Calculated properties

* Si(OH)3-F + H3O⁺(aq) (acid hydrolysis, Si–F cleavage), 4 further explicit waters, etchant at 1 mol/L, associative path: B3LYP-D4/C-PCM (remark: this method missed its lab check; probably too high, as the hydronium must stay beside the bond) rise in G at 25 °C evaluated between the same two points as the ωB97M-V barrier 84.3 kJ mol⁻¹
* aqueous cleavage of the Zn-O bond of Zn(OH)(H2O)2-OZn(OH)(H2O)2 (a cluster model of an oxide of In, Ga, Zn or Sn, such as IGZO or ITO) by NH2OH (by its O), 3 further explicit waters, etchant at 1 mol/L, a path on which the metal first binds the new group: B3LYP-D4/C-PCM (remark: this method missed its lab check; the metal has fewer neighbors than in many solids, so may react far more easily than its film; the metal may hold too few waters; ωB97M-V's barriers on metals are below measured ones; forms with a further bridge, which can be much lower, were left out) rise in G at 25 °C evaluated between the same two points as the ωB97M-V barrier 23.1 kJ mol⁻¹
* Si-Si cleavage reaction between F⁻(aq) and the Si(OH)3-SiF3 cluster model of silicon, 3 further explicit waters, etchant at 1 mol/L, associative path: B3LYP-D4/C-PCM (remark: this method missed its lab check) rise in G at 25 °C evaluated between the same two points as the ωB97M-V barrier 31.2 kJ mol⁻¹
* breaking of the Sc-N bond in a cluster model of ScN, ScCl2(H2O)-NHSc(OH)2(H2O), on reaction with HF in the aqueous phase, 3 further explicit waters, etchant at 1 mol/L, a path on which the metal first binds the new group: B3LYP-D4/C-PCM (remark: this method missed its lab check; the metal has fewer neighbors than in many solids, so may react far more easily than its film; the metal may hold too few waters; ωB97M-V's barriers on metals are below measured ones; forms with a further bridge, which can be much lower, were left out) rise in G at 25 °C evaluated between the same two points as the ωB97M-V barrier 66.8 kJ mol⁻¹